{"formula": "transition state of the gas-phase ligand exchange Rh(hfac)(CO)2 + AlH(CH3)2 → RhH(CO)2 + Al(hfac)(CH3)2", "case": "singlet path, step 1 of 2; hfac: hexafluoroacetylacetonate", "xc": "ωB97X-D3(BJ)", "Rh–O separation for the bond that undergoes scission in the reaction [Å]": 2.05, "Mayer bond order for the rhodium–oxygen bond that undergoes cleavage in the reaction": 0.73, "Al–H separation for the bond that undergoes scission in the reaction [Å]": 1.61, "Mayer bond order for the aluminum–hydrogen bond that undergoes cleavage in the reaction": 0.82, "Rh-H bond distance (bond that forms during the reaction) [Å]": 2.70, "Rh-H MBO (bond formed on reaction)": 0.11}